DFT results

the reaction cyclo[CH2CHCHCHCHCH]* → C6H6* + H* on Ru/Si-terminated CsCl-type RuSi(110) by RPBE//rev-vdW-DF2 → activation energy from the adsorbed reactant 0.71 eV
α-quartz silicon dioxide (space group P3221, trigonal), F(O)-Ge(Si) associate, charge +1, atom: O with 1 Si at 1.65 Å and 1 Ge at 1.70 Å, 1.7 Å from the defect by r2SCAN ΔSCF (remark: such values missed their lab check) → E_B(O 1s) − E_B(O 1s, perfect crystal) 1.40 eV, initial-state contribution to the O 1s core-level shift relative to the perfect crystal 1.91 eV, final-state contribution to the O 1s core-level shift relative to the perfect crystal -0.51 eV
amorphous TiO2 film surface with an areal OH density of 4.1/nm², HfI4 adsorbed, 1.46 nm² supercell, gas pressure 10 Pa by transition-state theory on optB88-vdW//r2SCAN+rVV10 (remark: not checked against measurements; one patch of a glass that a learned potential made) → log10 of the equilibrium fractional coverage by the intact molecule at 250 °C, ignoring reactions 0.0
bare Co(0001) slab, adsorbed product of the step MoOCl4 → MoOCl3* + Cl*, coverage 1.19 × 10¹⁴ cm⁻² by r2SCAN on r2SCAN+rVV10 geometries (remark: the product may have lower forms) → work function with the adsorbate present 5.01 eV
gaseous MnBr(CO)5, name: bromopentacarbonylmanganese by ωB97M-V//ωB97X-D3(BJ) (remark: a ground state's spin is unsure) → cation relaxation energy (E_relaxed − E_neutral geometry) -0.42 eV
IGZO (space group R3m, rhombohedral), Al(In) defect, ordered structure, neutral charge state, defect concentration 1×10²⁰ cm⁻³ by HSE06 (partly with r2SCAN force constants) + T-matrix and Boltzmann transport (remark: the same calculation in r2SCAN missed its lab check; the real, disordered material conducts heat much less well) → mean defect-induced phonon scattering rate at 0.5 THz 0.012 ns⁻¹, mean defect-induced phonon scattering rate at 1 THz 0.18 ns⁻¹, mean defect-induced phonon scattering rate at 1.5 THz 0.90 ns⁻¹, mean defect-induced phonon scattering rate at 2 THz 2.1 ns⁻¹, mean defect-induced phonon scattering rate at 3 THz 22 ns⁻¹, mean defect-induced phonon scattering rate at 4 THz 33 ns⁻¹
surface reaction MoCl4(ads) + BH2(ads) → MoCl3(ads) + BH2Cl(ads) on Mo(321) by harmonic transition-state theory on r2SCAN+rVV10//rev-vdW-DF2 (remark: the same calculation in rev-vdW-DF2 missed its lab check on barriers; the barrier may be too low, as DFT didn't follow the whole path; a much lower path may exist; only an estimate, as no saddle converged; a reactant or product has no intact minimum) → log₁₀(k_1/s⁻¹), forward step, per site with θ = 1 for each adsorbed reactant, T = 200 °C -10.4, log₁₀(k_1/s⁻¹), forward step, per site with θ = 1 for each adsorbed reactant, T = 300 °C -6.4, log₁₀(k_1/s⁻¹), forward step, per site with θ = 1 for each adsorbed reactant, T = 400 °C -3.6
the gas-phase reaction SnMe(NMe2)3 + HF → SnMeF(NMe2)2 + HNMe2 by CCSD(T)//PBE0-D3(BJ) (remark: not checked against measurements; the reactants first form a complex; the barrier from the reactants' complex may be much higher) → enthalpy of activation at 298 K (one step, relative to separated reactants) -52.4 kJ/mol
the gas-phase dissociative ionization e⁻ + AlBr3(py) → AlBr3 + pyridine⁺ + 2 e⁻, py: pyridine by B2GP-PLYP-D3(BJ)//ωB97X-D3(BJ) (remark: not checked against measurements) → 0 K thermochemical limit for the reaction 10.90 eV
YAG (Y3Al5O12) (space group Ia-3d), Mg on Y's site by r2SCAN → number of unpaired spins in charge state +1 0.0, number of unpaired spins in charge state 0 1, number of unpaired spins in charge state -1 0.0
a single Ti adatom on bare Si(100), with buckled dimers (p(2×2)), unreacted with the surface by r2SCAN+rVV10 (remark: this method missed its lab check) → adatom binding energy E_b, free-atom reference (positive = bound) 5.09 eV
the I2 stacking fault on (0001) in a random hcp Ru0.667W0.333 alloy, without segregation by PBEsol on r2SCAN geometries (remark: the same calculation in r2SCAN missed its lab check) → fault energy 302 mJ/m²
the reaction CHOH* → COH* + H* on Al/Ir-terminated IrAl(110) by harmonic transition-state theory on optB88-vdW//rev-vdW-DF2 (remark: the same calculation in rev-vdW-DF2 missed its lab check on barriers) → log10(k_1/s⁻¹), forward step, T = 200 °C 2.4, log10(k_1/s⁻¹), forward step, T = 300 °C 4.2, log10(k_1/s⁻¹), forward step, T = 400 °C 5.6, base-10 logarithm of the per-site reverse rate constant in s⁻¹ at 300 °C and unit coverages 1.4
free-standing HfO2 slab (parent phase: tetragonal P42/nmc, orientation: (100), cation layers: 8), top and bottom surfaces each with 1 H2O added per 37 Å², Miller indices of the 3.6 × 3.6 × 5.2 Å cell by r2SCAN+rVV10 (remark: not checked against measurements; it may have no barrier to the lower form; sensitive to the arrangement of H; only metastable; the k-mesh can miss a band edge) → bulk-based electron affinity of the surface with the higher vacuum level 2.71 eV, χ (bulk CBM, lower-E_vac side) 1.61 eV
fluorinated α-Al2O3(0001), with 15.3 bridging F per nm², etch step *AlF3 + *O + HF(g) + H2O(g) → *AlF3-F + *O-H + H2O(g) (HF splitting its H-F bond over AlF3 and O, with H2O as the proton's relay), simulation box with 1.37 nm² in-plane area by rev-vdW-DF2//r2SCAN+rVV10 (remark: not checked against measurements; a lower path may exist; a surface atom is also pulled from its site) → E_act (adsorbed reactants → TS) 3.08 eV, barrier height relative to the separated reactants 2.43 eV, reverse barrier from the adsorbed products 3.02 eV
Ru(0001) (clean surface), reaction Ru(EtCp)2 → C14H17Ru* + H* (by C-H scission; Ru(EtCp)2 = bis(ethylcyclopentadienyl)ruthenium) at a full inhibitor layer of acetylacetone (enol) (bound by Hacac → C5H7O2* + ½ H2; 2.5 per nm²), less one molecule per cell,, 1.57 nm² supercell, gas pressure 10 Pa by transition-state theory on optB88-vdW//r2SCAN+rVV10 (remark: not checked against measurements; assumes that the H is carried off; with estimated vibrations) → log10 of net reaction events per site per second at 150 °C, disregarding competing reactions 4.1, log10 of net reaction events per site per second at 250 °C, disregarding competing reactions 3.5, log10 of net reaction events per site per second at 350 °C, disregarding competing reactions 2.8